Computed values

a-SiO2 terminated by OH at an areal density of 4.1 nm⁻², band of the antisymmetric Si-O stretch of O bonded to C and Si (mixed with the skeletal bend at Si bonded to C and three O; one mode per cell) at the reacting site after the step O-H* + SiPh(OMe)3 → O-SiPh(OMe)2* + MeOH, A_cell = 1.5 nm²; rev-vdW-DF2 (remark: one small patch, and a learned potential made the glass; the product may have lower forms); mean length of the bonds involved in the stretch 1.644 Å
H–Si(100)(2×1) with one Si–H bond per dimer atom, band of the N-C stretch of CH2 bonded to C and N (mixed with the rock of CH3 bonded to C; C-C stretch of CH3 bonded to C; the lower in wavenumber of 2 such; one mode per cell) at the reacting site after the step Si-H* + Hf(NEtMe)4 → Si-Hf(NEtMe)3* + HNEtMe, A_cell = 1.2 nm²; DFT (PBEsol) (remark: the product may have lower forms); mean length of the bonds involved in the stretch 1.452 Å